Calculated properties

PBEsol against the same mixture relaxed again run on Cu₂HgSnSe₂S₂ (No. 5), compare: mixture finished: E(compound) − E(competing-phase mixture) in PBEsol = 8 meV atom⁻¹
HSE run on BiRu₂O₆ (No. 162) (remark: the magnetic order is undecided) finished: net magnetic moment μ = 0.00 μ_B/atom
r²SCAN run on CeRhAsN (P4/nmm) finished: formation enthalpy = -1.27 eV/atom
r²SCAN+U, under hydrostatic pressure run on LuWO₄ (No. 13) finished: bulk modulus under hydrostatic pressure = 174 GPa
r²SCAN run on HoZr₂Pb (No. 63) finished: formation enthalpy = -0.43 eV/atom
HSE06 with spin-orbit coupling run on TlCuHfS₃ (No. 63) finished: theoretical VBM–CBM gap = 1.74 eV
r²SCAN run on ScTiGe (I4/mmm) finished: incompressibility = 101 GPa
r²SCAN+rVV10 run on YMnSi₂ (No. 63) finished: formation enthalpy = -0.67 eV/atom
r²SCAN+rVV10 run on SrBi₂Se₄ (No. 166) finished: net magnetic moment μ = 0.00 μ_B/atom
r²SCAN+U run on CaCrF6 (R-3) finished: modulus of rigidity = 16 GPa, E = 33 GPa
r²SCAN run on AgHg₂InS₄ (No. 8) finished: formation energy E_f of the most favorable swap defect between two different elements = -0.07 eV
HSE run on Ba4BiInO8 (Cmmm) finished: theoretical VBM–CBM gap = 2.65 eV